Calculated properties

Task: estimate the r2SCAN result for Ga4 Y1 (P2_1/m).
Answer: formation energy -0.47 eV per atom